Simulation summary

crystal  symmetry  case  theory  surface energy [J/m2]
Zr5Se4  I4/m  (001) surface, 5.4 Å film  GGA-PBEsol  1.32
Pd₅Pt  P6̄m2  (112̄0)-oriented surface, 5.4 Å thin film  r²SCAN  1.84